Calculated properties

crystal & space group & system & functional & result \\
\hline
Ir2Co3PtAl2 & Pmmm & +0.5% biaxial strain in the (001) plane & DFT-r2SCAN & d$_{max}$ from Ir to its first coordination shell 2.735 angstrom; strain perpendicular to the (001) plane -0.595 % \\
C$_{5}$H$_{4}$N$_{2}$O$_{2}$ & P2$_{1}$/m, monoclinic & P = 2 GPa & rVV10 & lowest zone-center optical phonon frequency (negative if imaginary) 54.17 1/cm \\